formula  space group  system  theory  remark  formation energy [eV]
S-MgCuAl$_2$  -  neutral Cu vacancy defect, 32-site supercell, all Δμ = 0 relative to the elemental phases  PET-OMat-S (machine-learned potential)  -  1.21
WMo$_3$S$_2$Se$_6$  #156  neutral Se vacancy defect (site 4 of 6), 36-site supercell, all Δμ = 0 relative to the elemental phases  DFT (LDA)  doubtful: it includes the strain energy of another functional's geometry  3.04
ordered Mg$_{0.2}$Zn$_{0.8}$O  #8  neutral Zn vacancy defect (site 4 of 4), 30-site supercell, all Δμ = 0 relative to the elemental phases  MACE-MPA-0 (machine-learned potential)  -  4.54
ordered Ge$_{1.5}$Si$_{1.5}$N$_4$  #174  neutral interstitial H atom, 28-site supercell, all Δμ = 0 relative to the elemental phases  r²SCAN+D3(BJ)  doubtful: it includes the strain energy of another functional's geometry  3.15
HfSiC$_2$  #36  neutral Si vacancy defect, biaxially strained by +1.5% in the (10$\bar{1}$0) plane (ordered-cell indices), supercell of 32 atoms, chemical potentials of the pure elements  DFT-PBEsol  doubtful: the cells may differ in a second way, such as a distortion that only some of them made, so their differences needn't come from the stated change  4.37
MnCoNi$_6$  #123  neutral Ni vacancy defect (next to 4 Co and 8 Ni), 32-site supercell, all Δμ = 0 relative to the elemental phases  MACE-MPA-0 (machine-learned potential)  -  1.82
BeCdZn$_2$S$_4$  #156  neutral antisite Zn on the Cd sublattice, 32-site supercell, all Δμ = 0 relative to the elemental phases  DFT-PBEsol  -  -0.60
GeSi$_5$  #119  neutral antisite Si on the Ge sublattice, 30-atom supercell, Si-rich conditions  AM05  doubtful: it includes the strain energy of another functional's geometry  0.00
BiSb$_3$S$_3$Te$_3$  #8  neutral native Te interstitial, 30-site supercell, all Δμ = 0 relative to the elemental phases  PBE+D3(BJ)  -  1.23
LaYNb$_2$O$_8$  #5  neutral native O interstitial, 24-site supercell, all Δμ = 0 relative to the elemental phases  RPBE  doubtful: it includes the strain energy of another functional's geometry  2.01
ordered Al$_{0.8}$Ga$_{0.2}$N  #160  neutral antisite Ga on the Al sublattice (site 2 of 4), 40-site supercell, all Δμ = 0 relative to the elemental phases  MACE-MPA-0 (machine-learned potential)  -  1.85
ordered MoS$_{1.5}$Se$_{0.5}$  #31  neutral S vacancy defect (site 2 of 3), 24-site supercell, all Δμ = 0 relative to the elemental phases  PBE+D3(BJ)  -  3.38
ordered ZnS$_{0.5}$Se$_{0.5}$  #21  neutral Zn vacancy defect, in-plane biaxial strain of +0.75%, (110) orientation (pseudocubic {100}), 32-atom simulation cell, elemental phases as reference  PBE+D3(BJ)  doubtful: it includes the strain energy of another functional's geometry  3.53
magnesium diselenite  #60  neutral native Mg interstitial, 32-site supercell, all Δμ = 0 relative to the elemental phases  SCAN  doubtful: it includes the strain energy of another functional's geometry  -1.85
Ge5S2Te3  Cm  neutral S vacancy (site 1 of 2), 30-atom cell, from the pure elements  RPBE  doubtful: it includes the strain energy of another functional's geometry  1.53
Ti$_2$CN  #166  neutral N vacancy defect, 28-site supercell, all Δμ = 0 relative to the elemental phases  DFT (LDA)  doubtful: it includes the strain energy of another functional's geometry  3.25
WVS4  -  neutral vanadium-site vacancy (v_V) in a sheet, 36-atom host supercell, chemical potentials taken from the elemental phases  DFT-PBEsol  -  6.49
fcc copper  -  neutral interstitial H atom, 27-site supercell, all Δμ = 0 relative to the elemental phases  DFT-PBEsol  -  0.31
ferroelectric lithium metaniobate  #161  neutral antisite Nb on the Li sublattice, 40-site supercell, all Δμ = 0 relative to the elemental phases  DFT-r2SCAN  -  2.45
ordered AlSb$_{0.75}$P$_{0.25}$  #215  neutral native Sb interstitial, 32-site supercell, all Δμ = 0 relative to the elemental phases  LAK  doubtful: it includes the strain energy of another functional's geometry  4.12
WCrSi4  C2/m  neutral O interstitial, 36-atom cell, from the pure elements  DFT-r2SCAN  doubtful: it includes the strain energy of another functional's geometry  1.67
Cs$_2$Rb$_2$Cl$_3$Br  #25  neutral antisite Cl on the Br sublattice, in-plane biaxial strain of +0.8%, (100)-oriented ({110} in the tetragonal setting), supercell size 32 atoms, elemental reference states  DFT-r2SCAN  doubtful: it includes the strain energy of another functional's geometry  -0.25
Ga$_7$Te$_{10}$  #155  neutral Ga vacancy defect (site 1 of 3), 34-atom supercell, Te-rich conditions  PBE+D4  doubtful: it includes the strain energy of another functional's geometry  1.50
NbVO5  Cc  neutral Nb vacancy, 28-atom cell, from the pure elements  DFT-PBE  doubtful  16.91
ordered GaSe$_{0.875}$S$_{0.125}$  #1  neutral Ga vacancy defect (site 7 of 8), 32-site supercell, all Δμ = 0 relative to the elemental phases  PET-OMat-S+D3(BJ) (machine-learned potential)  -  2.18
Hf6Ta2TeSSe14  -  neutral Hf vacancy (site 4 of 4) in a sheet, 24-atom cell, from the pure elements  DFT-PBE  -  5.04
ordered Na$_{0.5}$Li$_{0.5}$Ga$_4$  #12  neutral native Li interstitial, 30-site supercell, all Δμ = 0 relative to the elemental phases  DFT-PBEsol  -  -0.21
Ge4Si3  R3m  neutral Si vacancy (site 2 of 6), 42-atom cell, Ge-rich  SevenNet-0 (machine-learned potential)  -  1.52
CoNiSi$_4$  #123  neutral Co vacancy defect, 24-site supercell, all Δμ = 0 relative to the elemental phases  DFT-PBE  doubtful: it includes the strain energy of another functional's geometry  2.74
ordered Ga$_{1.5}$Al$_{0.5}$O$_3$  #8  neutral O vacancy defect (site 5 of 6), 30-site supercell, all Δμ = 0 relative to the elemental phases  DFT-PBE  doubtful: it includes the strain energy of another functional's geometry  3.58
Ta$_5$NbN$_6$  #174  neutral Ta vacancy defect (site 3 of 4), 36-site supercell, all Δμ = 0 relative to the elemental phases  LAK  doubtful: it includes the strain energy of another functional's geometry  3.37
Sn3Si3Ge10  Imm2  neutral Si-on-Sn antisite (next to 2 Ge and 2 Si), 32-atom cell, from the pure elements  MACE-MPA-0 (machine-learned potential)  -  -0.01